Computed values

LAK on r2SCAN geometries run on a-InGaZnO4, O atom (bonded to 3 In and 1 Ga; 2.90 Å from the defect) at an O vacancy holding one H (charge -1; as H on metal; the missing O was bonded to 1 In, 2 Ga and 1 Zn; nearest metals Ga at 1.8 Å, Ga at 2.1 Å, In at 2.3 Å, Zn at 2.4 Å and In at 3.7 Å) (remark: such values missed their lab check; a learned potential made the glass; metals trap two of the electrons, and in HSE06 such forms are almost never as stable as charge +1) finished: oxygen-17 quadrupolar coupling C_Q = -3.61 MHz